Calculated properties

compound  space group  theory  remark  E_f [eV atom⁻¹]
tetragonal MoRu2Cu intermetallic  P4/mmm  r²SCAN+SOC  -  0.1
orthorhombic TiPtCu2 intermetallic  Cmcm  HSE06  doubtful: it includes the strain energy of another functional's geometry  -0.4
trigonal LaSn2Ge2 (lanthanum tin germanide)  P-3m1  r²SCAN+SOC  -  -0.3
trigonal Mn2PtNi9 intermetallic  P-3m1  r²SCAN+rVV10  doubtful: it includes the strain energy of another functional's geometry  -0.2
rhombohedral CuCdZn5Se7 (copper cadmium zinc selenide)  R3m  LDA  doubtful: it includes the strain energy of another functional's geometry  -0.5
C2GeSi5  P3m1  HSE06  -  0.3
Ca3GeO  Imma  MACE-MPA-0 (machine-learned potential)  -  -1.6
monoclinic BaAs2 (barium arsenide)  C2/c  AM05  -  -0.8